Calculated properties

amorphous Ga₂O₃ (a-Ga₂O₃), O atom (bonded to 3 Ga; 2.29 Å from the defect) at interstitial H (charge -1; as H on metal; nearest metals Ga at 1.6 Å, Ga at 2.8 Å, Ga at 2.9 Å, Ga at 3.0 Å and Ga at 3.2 Å)
functional: LAK on r²SCAN geometries
remark: such values missed their lab check; a learned potential made the glass; usually not the lowest form at this charge
quadrupole coupling C_Q of ¹⁷O: 5.34 MHz

bare (112̄0) face of 4H-SiC, C atom (in C2H3O2; bonded to 2 O and C, and to C of the surface) of reacted acetic acid (split into C2H3O2 (on C and Si) and H (on C)), adsorbed at a surface density of 0.93 × 10¹⁴ per cm²
functional: r²SCAN ΔSCF on r²SCAN+rVV10 geometries
remark: not checked against measurements; other products may be lower
core-level C 1s binding-energy shift (relative to C bonded to 2 O and C in gaseous AcOH): -1.85 eV
initial-state part of the C 1s shift (relative to C bonded to 2 O and C in gaseous AcOH): 0.99 eV
final-state (screening) part of the C 1s shift (relative to C bonded to 2 O and C in gaseous AcOH): -2.84 eV

aqueous [CuF4(H2O)2]⁻, octahedral, triplet
functional: ωB97M-V/SMD//B3LYP-D4 with no outer waters
lowest Wiberg bond order from Cu to F: 0.27
highest Wiberg bond order from Cu to F: 0.34
Wiberg bond order from Cu to water: 0.15

aqueous cleavage of the Si-N bond of Si(OPO(OH)2)(OH)2-NHSiH3 (a cluster model of nitride in phosphoric acid) by HF with HCl, extra explicit H2O: 3, etchant: 1 mol/L, preassociated, mechanism: associative
functional: LC-ωPBE-D3(BJ)/SMD//B3LYP-D4
remark: this method missed its lab check; the change with temperature is unreliable; ωB97M-V's Si-N barriers are far below those from measured etch rates
log10 of the Eyring rate per bond in s⁻¹ (80 °C, 1 mol/L of preassociated etchant): 9.2

Ge-H cleavage, GeH₂(SiH₃)-H cluster for SiGe, HF₂⁻ with NH₄⁺, aqueous, 3 more waters included explicitly, 1 mol dm⁻³ etchant with its components already associated, proceeds directly with no adduct
functional: ωB97M-V/C-PCM//B3LYP-D4
remark: this method missed its lab check; the change with temperature is unreliable; ωB97M-V's barriers for Ge and SiGe are far above those from measured etch rates
log10 of the Eyring rate per bond in s⁻¹ (80 °C, 1 mol/L of preassociated etchant): -8.3

zinc-blende InP (F-43m), P on In's site next to Si on In's site, charge +2, spin 1/2, about Cs symmetry, nucleus: P with 1 P at 2.25 Å and 3 In at 2.63 to 2.66 Å, 4.29 Å from the atom with the most spin
functional: PBEsol on HSE06 geometries
net spin on the atom (in its Voronoi cell): 0.078 electrons

elementary step NH₃(ad) → NH₂(ad) + H(ad) on acac-modified Ir(211) (ligand density 1.6 nm⁻²), 1.82 nm² cell, acac: acetylacetonate
functional: RPBE//rev-vdW-DF2
remark: not checked against measurements; the layer rearranges into a lower form than its reference; the layer has a lower arrangement that the search missed; the search may have missed a lower arrangement of the layer
reaction energy (each species adsorbed separately): -0.42 eV

hexagonal La₂O₃, Al_La-V_O complex, charge -1, spin 1/2, on the O site with 4 La at a mean 2.39 Å, about Cs symmetry, nucleus: La with 7 O at 2.36 to 2.77 Å, 4.01 Å from the atom with the most spin, mean of 2 alike
functional: r²SCAN on HSE06 geometries
remark: hardly checked against measurements for such a metal; the orbital term is left out, and may be large; the isotropic part lacks core polarization
isotropic ¹³⁹La hyperfine coupling a: 7.32 MHz
axial ¹³⁹La hyperfine coupling b (A∥ = a + 2b): 0.24 MHz

In-vacancy defect near the interface of pseudomorphically strained In₀.₅Ga₀.₅As on InP(001), in In₀.₅Ga₀.₅As, 8.1 Å from interface 1, bonded to 4 As atoms
functional: hybrid DFT (HSE06)
remark: one site in one model; one charge is only metastable; this method missed its lab check
transition level above valence band of In0.5Ga0.5As (-2/-3): 0.58 eV
transition level below conduction band of In0.5Ga0.5As (-2/-3): -0.07 eV
transition level above valence band of InP (-2/-3): 1.05 eV
transition level below conduction band of InP (-2/-3): 0.27 eV

baddeleyite (ZrO₂), F_O-Ti_Zr complex, charge -1, spin 1, on the O site with 3 Zr at a mean 2.09 Å, about C1 symmetry, nucleus: O with 3 Zr at 2.12 to 2.20 Å and 1 Ti at 2.24 Å, 2.24 Å from the atom with the most spin
functional: hybrid DFT (HSE06)
principal ¹⁷O hyperfine value (smallest in size): 0.70 MHz
principal ¹⁷O hyperfine value (middle in size): 2.37 MHz
principal ¹⁷O hyperfine value (largest in size): 3.66 MHz
core-polarization part of the isotropic ¹⁷O hyperfine coupling: 0.26 MHz

dissociation of adsorbed Al(CH₃)Cl₂ into adsorbed AlCl₂ and CH₃ on the Al-terminated Ni₂Al₃(101̄1) surface
functional: rev-vdW-DF2
Al-C distance in the transition state (breaking bond): 2.63 Å
magnitude of the transition state's imaginary frequency (rigid slab): 28 cm-1
net Bader charge on the adsorbate in the transition state: -1.43 e
zero-point correction to the forward barrier: -0.02 eV

monoclinic HfO₂, Si_Hf-Si_Hf complex, net charge -2 e
functional: DFT (r2SCAN)
Bader charge of O (one atom 3.1 Å from the defect's centre): -1.30 e
Bader charge of O (one atom 3.2 Å from the defect's centre): -1.30 e
Bader charge of O (one atom 3.4 Å from the defect's centre): -1.31 e
Bader charge of O (one atom 3.5 Å from the defect's centre): -1.47 e
Bader charge of O (one atom 3.6 Å from the defect's centre): -1.29 e
Bader charge of O (one atom 3.7 Å from the defect's centre): -1.46 e